{"compound": "β-silicon carbide", "system": "[001], [110] shear strain component = +3.6%", "method": "PBE+D4", "remark": "doubtful", "CBM effective mass [m_e]": 0.29, "measured": "unstrained SiC (zincblende, F-43m): electron mass = 0.31 m_e"}
{"compound": "omeiite (OsAs2)", "space_group": "Pnnm", "system": "+1.5% biaxial strain in the (010) plane", "method": "DFT (PBEsol)", "CBM effective mass [m_e]": 0.30}
{"compound": "cubic indium aluminum arsenide (InAl3As4)", "space_group": "P-43m", "method": "RPBE", "CBM effective mass [m_e]": 0.09}
{"compound": "rhombohedral tungsten molybdenum oxide (W3MoO12)", "space_group": "R-3", "system": "biaxially strained by +2% in the (11-20) plane, cell otherwise fixed", "method": "DFT (PBE)", "remark": "doubtful", "CBM effective mass [m_e]": 0.23}
{"compound": "rhombohedral indium gallium aluminum phosphide (In4GaAl2P7)", "space_group": "R3m", "system": "ε_[11-20] = -3%, uniaxial", "method": "DFT (PBE)", "CBM effective mass [m_e]": 0.10}
{"compound": "CaCN2", "space_group": "R-3m", "system": "+3% shear strain between [0001] and [1-100]", "method": "PW91", "CBM effective mass [m_e]": 0.62}
{"compound": "ZrSn3S8", "system": "sheet", "method": "DFT (PBE)", "CBM effective mass [m_e]": 0.37}
{"compound": "orthorhombic strontium zirconium hafnium oxide (Sr2ZrHfO6)", "space_group": "Amm2", "system": "at a pressure of 4 GPa", "method": "DFT (PBE)", "CBM effective mass [m_e]": 0.55}
{"compound": "rhombohedral LiSbO2", "space_group": "R-3m", "method": "DFT (PBE)", "CBM effective mass [m_e]": 0.38}
{"compound": "WMoO6", "space_group": "Amm2", "system": "+1.5% uniaxial strain along [010]", "method": "DFT-LDA", "remark": "doubtful", "CBM effective mass [m_e]": 0.38}
{"compound": "orthorhombic GeSi15", "space_group": "Amm2", "method": "GFN1-xTB (tight binding)", "CBM effective mass [m_e]": 0.35}
{"compound": "CsP4F13", "space_group": "I-4", "method": "DFT (r2SCAN)", "CBM effective mass [m_e]": 5.56}